Computed values

rev-vdW-DF2 gives TaF5 adsorbed on bare Co(0001) (coverage 1.19 per nm², intact) a minimum Ta-Co distance between adsorbate Ta and surface Co of 2.71 Å.